Formula  Symmetry  Functional  Computed band gap [eV]
AgBrHgS  P2₁2₁2₁, no. 19  HSE06  2.4
BaTl3InPo3  Fmm2  HSE06  0.2
F₄FeLi  Cmmm, no. 65  PBE0  5.6
AuO₂Sc  R3̄m, no. 166  G0W0 with spin-orbit coupling  3.1